{"formula": "α-cristobalite SiO2(101) with 4.9 NH2 per nm²", "case": "surface N atom (bonded to H and Si, and to Hf of the adsorbate; 0.4 Å below the adsorbate-free surface's top heavy atom) beside the adsorbed product of the step N-H* + HfCl4 → N-HfCl3* + HCl, coverage 0.61 per nm²", "xc": "HSE06 ΔSCF on r2SCAN+rVV10 geometries", "remark": "its lab check passed, but had no case like this; one of several forms of this termination; the surface is metastable, as it has a lower form; the product may have lower forms", "core-level N 1s binding energy (from the vacuum level of the adsorbate-free surface, calibrated to one measured line) [eV]": 401.47}